Computed values

| crystal | space group | system | theory | remark | result |
|---|---|---|---|---|---|
| PbTiO3 | P4mm | - | PBEsol on HSE06 bands with spin–orbit coupling | - | Tr(μh)/3 at T = 300 K 82.52 cm² V⁻¹ s⁻¹; μh,ab (300 K) 103.1 cm² V⁻¹ s⁻¹; hole mobility along the c axis at 300 K 41.38 cm² V⁻¹ s⁻¹ |
| Sc2InN3 | I4/mmm | - | PBEsol on HSE06 bands with spin–orbit coupling | doubtful | Tr(μh)/3 at T = 300 K 155.8 cm² V⁻¹ s⁻¹; μh,ab (300 K) 232.4 cm² V⁻¹ s⁻¹ |
| TiSiC2 | #160 | -1% uniaxial deformation along [1-100] | PBEsol on HSE06 bands with spin–orbit coupling | - | Tr(μh)/3 at T = 300 K 50.02 cm² V⁻¹ s⁻¹; hole mobility along the stress direction at 300 K 36.26 cm² V⁻¹ s⁻¹; mean transverse hole mobility μh (⊥ loading axis, T = 300 K) 56.90 cm² V⁻¹ s⁻¹ |
| Al2PAs | P-4m2 | +4.5% biaxial strain in the (001) plane | PBEsol on HSE06 bands with spin–orbit coupling | - | Tr(μh)/3 at T = 300 K 417.4 cm² V⁻¹ s⁻¹; average hole mobility in the strained plane at 300 K 307.7 cm² V⁻¹ s⁻¹; hole mobility μh normal to the plane of strain at 300 K 636.8 cm² V⁻¹ s⁻¹ |
| InAlP2 | P-4m2 | +1.6% uniaxial strain along [110] | PBEsol on HSE06 bands with spin–orbit coupling | - | Tr(μh)/3 at T = 300 K 256.6 cm² V⁻¹ s⁻¹; hole mobility along the stress direction at 300 K 203.9 cm² V⁻¹ s⁻¹; mean transverse hole mobility μh (⊥ loading axis, T = 300 K) 282.9 cm² V⁻¹ s⁻¹ |